First-principles data

HSE06 hybrid DFT predicts that AgSc4AlSe8 (silver scandium aluminum selenide) (P-42m) (remark: doubtful) has a mean electron effective mass of 1.90 electron masses.

HSE12 gives CsAgO2 (Pmmm) a mean electron effective mass of 0.91 electron masses.

DFT (PBEsol) gives Sn2MgO3 (Pmn21) a mean electron effective mass of 0.39 electron masses.

GLLB-SC gives Cs4Au2AsP (Amm2) (-2.4% uniaxial strain along [100], other dimensions held) a mean electron effective mass of 0.46 electron masses.

rVV10 predicts that C7H11NO4 (P21) (at p = 4 GPa) (remark: doubtful: two programs disagree under rVV10) has a mean electron effective mass of 3.89 electron masses.

DFT-LDA gives CI3F (Pnma) (at 6 GPa) (remark: doubtful) a mean electron effective mass of 1.15 electron masses.

r2SCAN+D4 gives borazine (BNH2) (at p = 1.5 GPa) a mean electron effective mass of 1.42 electron masses.

EV93 gives TaRb2SBr5 (I4mm) (remark: doubtful) a mean electron effective mass of 1.55 electron masses.

HSE06+D3 predicts that LiGaSe2 (lithium gallium diselenide) (Ibam) has a mean electron effective mass of 0.45 electron masses.

DFT (PBEsol) predicts that BaTa2S6 (barium tantalum sulfide) (C2/m) (under biaxial strain of +1% in the (100) plane) has a mean electron effective mass of 0.79 electron masses.

rVV10 predicts that C10H10I2CdN6O2 (P-1) (remark: doubtful) has a mean electron effective mass of 4.31 electron masses.

r2SCAN meta-GGA gives CsYHgSe3 (cesium yttrium mercury selenide) (Cmcm) (+0.75% axial strain in the [010] direction) a mean electron effective mass of 0.27 electron masses.

SCAN+rVV10 gives Ba3Hf2S7 (barium hafnium sulfide) (I4/mmm) a mean electron effective mass of 0.27 electron masses.

HSE06+D3 predicts that C16H10ZnN4O2 (P-1) (remark: doubtful) has a mean electron effective mass of 5.06 electron masses.

HSE06+D3 gives Al3Ga5TeSe7 (P3m1) (at p = 3 GPa) a mean electron effective mass of 0.44 electron masses.

r2SCAN meta-GGA gives monoclinic zirconium(IV) oxide (P21/c) (uniaxial [001] strain of -4.5%, laterally clamped) a mean electron effective mass of 1.62 electron masses.